Simulation summary

Task: estimate the r2SCAN+rVV10 with HSE06 band edges result for Sn on Cu's site in Cu2HgSnTe4 [I-42m] (remark: further charges may be stable).
Answer: transition level above valence band (+2/+1) 0.00 eV, transition level below conduction band (+2/+1) 0.38 eV, transition level above valence band (+1/0) 0.38 eV and transition level below conduction band (+1/0) 0.01 eV

Task: estimate the HSE06 result for a N dopant on an O site in tetragonal ordered Sr0.5Ca0.5O [I41/amd, No. 141].
Answer: transition level above valence band (+2/0) 1.25 eV, transition level below conduction band (+2/0) 3.77 eV, transition level above valence band (0/-1) 2.63 eV and transition level below conduction band (0/-1) 2.39 eV

Q: What does HSE06 give for an Al dopant on a Si site in monoclinic BaN10Si7 [Pc, No. 7] (2a (0.11, 0.38, 0.36)) (remark: further charges may be stable)?
A: The transition level above valence band (0/-1) is 0.93 eV and the transition level below conduction band (0/-1) is 4.34 eV.

Q: What does r2SCAN with HSE06 band edges give for a Li dopant on a Zn site in tetragonal ordered ZnGe0.5Si0.5P2 [I-4, No. 82] (on the 2c site with fractional coordinates (0, 0.5, 0.25))?
A: The transition level above valence band (0/-1) is 0.04 eV and the transition level below conduction band (0/-1) is 1.85 eV.

Q: What does r2SCAN+rVV10 with HSE06 band edges give for W on Ta's site in AgCu2TaSe4 [P-42m]?
A: The transition level above valence band (+1/0) is 1.28 eV, the transition level below conduction band (+1/0) is 1.03 eV, the transition level above valence band (0/-1) is 2.11 eV and the transition level below conduction band (0/-1) is 0.20 eV.

Task: estimate the DD-RSH-CAM result for a H interstitial defect in cubic ordered Mg0.75Zn0.25O [Pm-3m, No. 221].
Answer: transition level above valence band (+1/-1) 5.17 eV and transition level below conduction band (+1/-1) 1.00 eV

Task: estimate the HSE06 result for Br on Se's site in OsSbSe [P21/c].
Answer: transition level above valence band (+1/0) 1.05 eV, transition level below conduction band (+1/0) 0.74 eV, transition level above valence band (0/-1) 1.19 eV and transition level below conduction band (0/-1) 0.61 eV

Task: estimate the HSE06 result for a vacancy on the Ba sublattice in tetragonal Ba2HfO4 [I4/mmm, No. 139] (remark: further charges may be stable).
Answer: transition level above valence band (-1/-2) 0.84 eV and transition level below conduction band (-1/-2) 4.01 eV